## amorphous ternary oxide containing gallium and zinc in a mole ratio of 2 to 1, O atom (bonded to 2 Ga and 1 Zn; 3.22 Å from the defect) at an O vacancy holding one H (charge -1; as H on metal; the missing O was bonded to 2 Ga and 1 Zn; nearest metals Ga at 1.3 Å, Ga at 2.0 Å, Zn at 2.1 Å, Ga at 3.1 Å and Ga at 3.3 Å)
r2SCAN results
remark: not checked against measurements; a learned potential made the glass; metals trap two of the electrons, and in HSE06 such forms are almost never as stable as charge +1; without the cell's charged background, about 0.2 eV higher per unit of positive charge; with the core hole its sign may differ
O 1s binding energy shift in the initial-state approximation, relative to the O mean in the pristine film: -0.35 eV
O 1s binding energy shift in the initial-state approximation, relative to the same atom without the defect: -0.37 eV

## product complex of the gas-phase ligand exchange Cu(acac)2 + SiH2Cl2 → Cu(acac)Cl + SiH2ClOC(CH3)(CHC(CH3)(O)), doublet; acac: acetylacetonate
PBE0-D3(BJ)//ωB97X-D3(BJ) results
remark: not checked against measurements
ΔH_298 with respect to the isolated reactants: -28.3 kJ mol⁻¹